HSE06 hybrid DFT gives Ga₃SiCP₂N (#6) (remark: doubtful: it includes the strain energy of another functional's geometry) a formation enthalpy of -0.21 eV per atom.